Computed values

compound  case  method  z(C) − z(top atoms of clean surface) [Å]  displacement Δr of C from its nominal lattice site [Å]  nearest-neighbor C–Nb distance [Å]  net Bader charge of C [e]  Δr_max (host atoms) [Å]
single carbon solute atom on a substitutional site 4.6 Å below the (110) surface of niobium  C does not stay on-site when relaxed  rev-vdW-DF2  -4.60  1.43  2.16  -1.51  0.36